Simulation summary

Compound, Space group, Case, Method, Remark, Result
molybdenum telluride MoTe₂, "P-6m2, hexagonal", "nitrogen-on-tellurium substitution (N_Te), 2h site at (1/3, 2/3, 0.08)", HSE06, -, (-/0) charge transition level above the VBM 0.72 eV; (-/0) charge transition level below the CBM 0.56 eV
ordered Mg₀.₅Cd₀.₅Te, "Pmn2₁, orthorhombic", "vacant tellurium site (Va_Te), Wyck. 2a, frac. coords. 0 0.41 0.88", DD-RSH-CAM, further charges may be stable, (0/2+) charge transition level above the VBM 1.41 eV; (0/2+) charge transition level below the CBM 1.50 eV; (2-/0) charge transition level above the VBM 2.40 eV; (2-/0) charge transition level below the CBM 0.50 eV
spinel ZnRh₂O₄, -, vacant oxygen site (Va_O), HSE06, -, (-/0) charge transition level above the VBM 2.39 eV; (-/0) charge transition level below the CBM 0.51 eV; (2-/-) charge transition level above the VBM 2.63 eV; (2-/-) charge transition level below the CBM 0.28 eV
chalcopyrite AgGaS2, I-42d, N on S's site, r²SCAN with HSE06 band edges, -, (-/0) charge transition level above the VBM 0.71 eV; (-/0) charge transition level below the CBM 1.54 eV
CuInW2O8, C2/c, "N on O's site, site 8f at 0.14 0.05 0.06", r²SCAN with HSE06 band edges, -, (-/0) charge transition level above the VBM 0.09 eV
GaPSeS₃, "P1, triclinic", vacant selenium site (Va_Se), HSE06, -, (+/2+) charge transition level above the VBM 0.59 eV; (+/2+) charge transition level below the CBM 2.54 eV; (0/+) charge transition level above the VBM 0.89 eV; (0/+) charge transition level below the CBM 2.25 eV; (-/0) charge transition level above the VBM 2.15 eV; (-/0) charge transition level below the CBM 0.99 eV
In₂Te₂Se, "Cc, monoclinic", "selenium on the indium site (Se_In), Wyck. 4a, frac. coords. 0.05 0.26 0.51", DD-RSH-CAM, -, (+/2+) charge transition level above the VBM 0.32 eV; (+/2+) charge transition level below the CBM 1.62 eV; (0/+) charge transition level above the VBM 0.55 eV; (0/+) charge transition level below the CBM 1.40 eV; (-/0) charge transition level above the VBM 0.81 eV; (-/0) charge transition level below the CBM 1.13 eV
double perovskite Ba₂InNbO₆, -, fluorine-on-oxygen substitution (F_O), HSE06, further charges may be stable, (0/+) charge transition level above the VBM 4.30 eV; (0/+) charge transition level below the CBM 0.82 eV